{"compound": "4H-silicon carbide", "system": "pair made of B replacing Si and Cl replacing C, 4H polytype, charge -1, C1 symmetry", "method": "r2SCAN meta-GGA", "mean distance from B to 3 C neighbours (for the defect's B) [Å]": 1.649, "net spin moment [μB]": 1}